DFT results

cubic ZnS, biaxially strained by +2.4% in the (001) plane, cell otherwise fixed | GLLB-SC | effective mass of electrons 0.20 mₑ [measured: unstrained ZnS (cubic, F-43m): electron mass 0.34 m_e]
CaCO3 (space group Pnma), +2.4% biaxial strain in the (001) plane, other dimensions held | r²SCAN | effective mass of electrons 1.35 mₑ
MgLiP (space group #189) | PBE (remark: doubtful) | effective mass of electrons 0.30 mₑ
CaB2PtO6 (space group #148), biaxial ε∥ = +1%, (10-10) plane | PBE (remark: doubtful) | effective mass of electrons 2.80 mₑ
CdZnSe2 (space group #156) | PBEsol | effective mass of electrons 0.07 mₑ
LaYGeI2, free-standing 2D crystal, in-plane εxx = εyy = -1.5% | PBE (remark: doubtful: the gap is so narrow that the bands may be inverted) | effective mass of electrons 0.21 mₑ
WMoS4, free-standing 2D crystal, uniaxial ΔL/L0 = +1.5% along the in-plane direction orthogonal to a shortest lattice vector | PBEsol | effective mass of electrons 0.38 mₑ
Ga3AlO6 (space group Cm), +1.5% uniaxial strain along [001] | PBEsol | effective mass of electrons 0.27 mₑ
HfZrO4 (space group #7), biaxial ε∥ = -0.5%, (001) plane | PBEsol (remark: doubtful) | effective mass of electrons 2.01 mₑ
Zn2GaAl3O8 (space group #8), biaxial ε∥ = +2.4%, (100) plane | PBEsol | effective mass of electrons 0.28 mₑ
ZnSiO3 (space group Ibam), +0.75% uniaxial strain along [100] | r²SCAN | effective mass of electrons 0.47 mₑ
KLaZr2O6 (space group #38) | PBEsol (remark: doubtful) | effective mass of electrons 0.72 mₑ
InPS4 (space group #82) | r²SCAN | effective mass of electrons 0.43 mₑ
Sn4S2SeTe (space group #6), biaxial ε∥ = -1%, (100) plane | rev-vdW-DF2 | effective mass of electrons 0.25 mₑ
Ba2MgB6O12 (space group #148), under 4.5 GPa | PBE | effective mass of electrons 0.53 mₑ
SnBr4 (space group #14) | rev-vdW-DF2 | effective mass of electrons 0.62 mₑ